DFT results

When Ag2CdSnSe3Te (Ama2) is calculated with DFT-r2SCAN, the electronic density of states near the Fermi level (within about 0.4 eV) is 0.295 states/eV per atom and the energy difference ΔE with respect to the Cm ordered configuration is 53.83 meV/atom.

We ran DFT-PBEsol on Fe9Al2Ga (No. 15) and found that its electronic density of states near the Fermi level (within about 0.4 eV) is 1.028 states/eV per atom, its spin polarization P close to the Fermi level is -20.44 %, its largest local spin magnetic moment μ_spin is 2.378 Bohr magnetons and its energy difference ΔE with respect to the Immm ordered configuration is -0.042 meV/atom.